crystal; symmetry; theory; valence-band separation Ev1 − Ev2 [eV]
NaW2O5(AsO4); P212121; DFT (r2SCAN); 0.00